HSE06 on r2SCAN+rVV10 geometries predicts that a WSe₂ multilayer of 6 layers stacked AbA/CaC/BcB/CaC/AbA/BcB from the bottom up (registry given bottom first, anions in caps) (remark: not checked against measurements) has a calculated energy gap of 1.60 eV. optB86b-vdW predicts that a bilayer of α-In2Se3-type Ga2Te3 (fourfold side down) in AbBcA BaAcB stacking (registry given bottom first, anions in caps) (remark: not checked against measurements; rough, as the gap is nearly or fully closed; a layer's own planes slip at some shifts, so it may keep its form only by symmetry; a negative gap means that bands overlap) has a calculated energy gap of -0.06 eV. HSE06 on r2SCAN+rVV10 geometries gives polar orthorhombic (Pca21) HfO2 with Lu on 6.25% of the cation sites and compensating vacancies on 1.56% of the O sites ((001) film at -2% biaxial strain, one quasi-random Hf30Lu2O63 cell, uniform polarization reversal through the tetragonal structure) a calculated energy gap (at the transition state) of 5.51 eV. r2SCAN+rVV10 gives monoclinic (P21/c) ZrO2 with Y on 6.25% of the cation sites and W on 3.12% of the cation sites (stress-free, one quasi-random Zr29Y2WO64 cell) (remark: not checked against measurements) a calculated energy gap (counting any defect levels) of 2.92 eV.